Calculated properties

Within PBE+U, rhombohedral Zn₃NiTiSiO₈ (space group R3m) (remark: doubtful: it includes the strain energy of another functional's geometry) is found to have a mixing enthalpy with respect to F4̄3m Ni₄TiSiO₈ and F4̄3m Zn₄TiSiO₈ of 0.244 meV per atom.